orthorhombic SiTe3Y4 (Cmmm, orthorhombic)
functional: r²SCAN+rVV10
net moment: 0.00 μB per atom

Ba4GeP4 (P-43n)
functional: r²SCAN+rVV10
net moment: 0.00 μB per atom